Q: What does r2SCAN+rVV10 give for Zn(acac)2 adsorbed on α-cristobalite SiO2(101) with 4.9 single silanols per nm² (coverage 0.61 per nm², intact) (remark: this method missed its lab check)?
A: The adsorption energy (negative if bound) is -1.31 eV.

Task: estimate the r2SCAN result for an O atom (bonded to 2 Ga and 1 Zn; 3.92 Å from the defect) at interstitial H (charge -1; as a hydroxyl; nearest metals Zn at 2.3 Å, Zn at 2.5 Å, Zn at 2.6 Å, In at 2.7 Å and Ga at 3.3 Å) in amorphous InGaZnO4 (remark: not checked against measurements; a learned potential made the glass; it may ionize in a larger cell; metals trap two of the electrons, and in HSE06 such forms are almost never as stable as charge +1; without the cell's charged background, about 0.2 eV higher per unit of positive charge; with the core hole its sign may differ).
Answer: initial-state O 1s binding-energy shift (relative to its element's mean in the defect-free film) 0.55 eV and initial-state O 1s binding-energy shift (relative to the same atom without the defect) 0.51 eV

Q: What does r2SCAN+rVV10 give for a free-standing (0001) film of 10 cation layers cut from wurtzite (P63mc) AlN (bare) (remark: this method missed its lab check)?
A: The change from the bulk in the spacing between cation layers 1 and 2 (counted from the polarization's positive face) is 1.2 %, the change from the bulk in the spacing between cation layers 2 and 3 (counted from the polarization's positive face) is -0.7 %, the change from the bulk in the spacing between cation layers 3 and 4 (counted from the polarization's positive face) is -0.8 %, the change from the bulk in the spacing between cation layers 4 and 5 (counted from the polarization's positive face) is -0.7 %, the change from the bulk in the spacing between cation layers 5 and 6 (counted from the polarization's positive face) is -0.8 % and the change from the bulk in the spacing between cation layers 6 and 7 (counted from the polarization's positive face) is -0.7 %.

Q: What does r2SCAN+rVV10 give for Hf0.5Zr0.5O2 with the monoclinic P21/c structure, Al acceptors on 6.25% of the cation sublattice, O-site vacancies (1.56%) providing charge compensation (epitaxially strained to the (111) plane of the polar phase at -1% biaxial strain, in its own lowest-energy orientation, single Hf15Zr15Al2O63 SQS) (remark: the monoclinic phase is strongly distorted)?
A: The volume per cation site is 34.32 Å³ and the mean in-plane stress (positive if tensile) is 0.6 GPa.

Q: What does r2SCAN+rVV10 give for a free-standing (100) slab of antipolar orthorhombic (Pbca) Hf0.5Zr0.5O2 with 6 cation layers (indices based on a 10.0 × 5.2 × 5.1 Å unit cell, alternating Hf/Zr layers, 2 substitution(s) of 2 F for one O per 27 Å² on each side) (remark: not checked against measurements)?
A: The surface energy (mean of both faces, relative to the crystal and free HF and H2O at 0 K) is -1.00 J/m2, the energy relative to the bulk monoclinic (P21/c) phase and free HF and H2O at 0 K is -253.9 meV per cation, the energy of the crystal that it was cut from relative to the bulk monoclinic (P21/c) phase is 21.6 meV per cation, the energy change from the bare film (per O replaced by 2 F, taking up HF and giving off H2O, negative if favorable) is -2.676 eV, the magnitude of the difference between its faces' vacuum levels is 0.00 eV and the change in ionisation energy from the bare film (from the bulk band edge, mean of both faces) is 0.13 eV.

Q: What does ωB97X-D3(BJ) give for the gas-phase ligand exchange Pt(MeCp)(CH3)3 + AlI3 → Pt(MeCp)(CH3)2I + Al(CH3)I2?
A: The Pt-C distance (reacting bond in the first reactant) is 2.05 Å, the Pt-C Mayer bond order (reacting bond in the first reactant) is 0.95, the Hirshfeld charge on the Pt in the first reactant is 0.49 e, the Al-I distance (reacting bond in the second reactant) is 2.43 Å, the Al-I Mayer bond order (reacting bond in the second reactant) is 1.29 and the Hirshfeld charge on the Al in the second reactant is 0.35 e.

Task: estimate the binary-encounter-Bethe (BEB) theory on Hartree-Fock orbitals with an ωB97M-V threshold result for gaseous BiBr (name: bismuth monobromide) (remark: not checked against measurements).
Answer: total electron-impact ionization cross section at 70 eV 9.28 Å², total electron-impact ionization cross section at 100 eV 8.38 Å², total electron-impact ionization cross section at 200 eV 5.99 Å², total electron-impact ionization cross section at 500 eV 3.24 Å² and total electron-impact ionization cross section at 1000 eV 1.90 Å²

Task: estimate the HSE06 result for the Si_N defect in boron nitride (BN) (space group F-43m) (charge state -1).
Answer: on-site force constant of Si (in any direction) 49.0 eV/Å²

Task: estimate the r2SCAN+rVV10 result for a C atom (bonded to H, 2 C and Ru; one of 4 alike) of intact adsorbed tricarbonyl(1,3-cyclohexadiene)ruthenium on bare Ru(0001) (coverage 0.99 per nm²) (remark: at best metastable, as a reacted form is lower).
Answer: bond length C-H 1.09 Å, shortest bond length C-C 1.42 Å, longest bond length C-C 1.51 Å, bond length C-Ru 2.25 Å and height above the adsorbate-free surface's top heavy atom 4.1 Å

Task: estimate the RPBE result for interstitial B at the coincidence interface of Si-terminated NiSi2(111) with Ti-terminated TiN(111) (one solute atom per 0.88 nm², matched at 7:12 surface cells, rotated by 10.9°, TiN strained by -2.8% and -2.8%) (remark: not checked against measurements; an idealized interface, with no sites tried inside the TiN).
Answer: segregation energy from an interstitial site in bulk NiSi2 (negative if bound) (most stable site) -2.90 eV

Task: estimate the rev-vdW-DF2 result for splitting of (CH3)2NNH2* into N(CH3)2* and NH2* on the (111) face of rhodium with preadsorbed nitrogen at 6.0 × 10¹⁴ cm⁻² (cell cross-section 1.01 nm^2) (remark: the layer has a lower arrangement that the search missed; the layer rearranges into a higher form than its reference, and a lower one may exist).
Answer: N-N distance in the transition state (breaking bond) 3.03 Å, magnitude of the transition state's imaginary frequency (rigid slab) 117 cm-1, net Bader charge on the adsorbate in the transition state -0.16 e and zero-point correction to the forward barrier -0.19 eV

Task: estimate the B2GP-PLYP-D3(BJ)//ωB97X-D3(BJ) result for the gas-phase dissociative electron attachment e⁻ + AuMe(PH3) → AuMe⁻ + PH3 (remark: not checked against measurements).
Answer: thermochemical threshold energy at 0 K 0.96 eV

Q: What does HSE06 on r2SCAN geometries give for an O atom (bonded to 2 Ga at 1.80 to 1.81 Å) in amorphous Ga-Zn mixed oxide with a molar Ga-to-Zn ratio of 1:2 (quenched, defect-free, sample ID 2) (remark: such values missed their lab check; a learned potential made the glass; the sign means little, as η is near 1)?
A: The quadrupole coupling C_Q of ¹⁷O is -4.90 MHz.

Task: estimate the optB88-vdW//rev-vdW-DF2 result for the reaction Ru(EtCp)2(g) + SiH3N(CH3)2(g) → RuSi(s) + 2 cyclo[C(CHCH3)CHCHCHCH](g) + CH3NCH2(g) + 3 H2(g) (remark: this method missed its lab check, putting depositions too far uphill).
Answer: electronic reaction energy 2.64 eV, reaction free energy with each gas at 1 bar (200 °C) -0.67 eV, reaction free energy with each gas at 1 bar (300 °C) -1.24 eV and reaction free energy with each gas at 1 bar (400 °C) -1.82 eV

Q: What does HSE06-D3(BJ)//r2SCAN+rVV10 with a ωB97M-V cluster correction give for the etch step (*Si)(*SiF)2SiF + H2O(g) + H2O(g) → (*Si)(*SiF)2Si(OH) + HF(g) + H2O(g) (H2O replacing F, with a second H2O as the proton's relay) on slab of Si(110) whose top-layer atoms are each capped with one F (supercell cross-section 1.25 nm²) (remark: r2SCAN+rVV10 missed its lab check on barriers; a higher saddle may lie on the way)?
A: The activation barrier (from the adsorbed state) is 0.94 eV, the transition-state energy (relative to the separated reactants) is -0.04 eV, the reverse barrier (from the adsorbed products) is 0.12 eV and the overall barrier (largest rise from any state to a later one, desorption included) is 1.18 eV.

Q: What does harmonic transition-state theory on RPBE//rev-vdW-DF2 give for ScBr3_ads + Al_ads → ScBr2_ads + AlBr_ads on (Al,Sc)-terminated Al3Sc(111)?
A: The log10 of the forward rate constant in s⁻¹ (200 °C, per site at unit coverages) is 5.0, the log10 of the forward rate constant in s⁻¹ (300 °C, per site at unit coverages) is 6.3, the log10 of the forward rate constant in s⁻¹ (400 °C, per site at unit coverages) is 7.2 and the log10 of the backward rate constant in s⁻¹ (300 °C, per site at unit coverages) is 10.3.